| formula | symmetry | theory | remark | magnetic moment per atom [μB/atom] |
|---|---|---|---|---|
| I2 La1 Se4 Sr2 Y2 | I4mm | r2SCAN+rVV10 | the magnetic order is undecided | 0.03 |